Calculated properties

Compound; Symmetry; Theory; E_f [eV per atom]
triclinic VSeS3; P-1; r²SCAN+rVV10; -0.62
hexagonal Th2AgSi3; P-6m2; PBEsol; -0.65